{"compound": "Pt5 Ta1", "system": "(110) surface slab, approximately 14 Å thick, {311} in cubic notation, with nickel replacing the outermost platinum", "method": "HSE06 hybrid DFT", "density of states within about 0.2 eV of the Fermi level [states/eV per atom]": 0.444}
{"compound": "CsCl-type ScCo", "method": "AM05", "remark": "doubtful: the moment doesn't fit the electron count, so bands are partly filled on this k-mesh", "largest spin moment on one atom [μB]": 0.109}